Al4ZnAs4S [R3m] by rSCAN (remark: doubtful: it includes the strain energy of another functional's geometry) → ΔE_f -0.7 eV atom⁻¹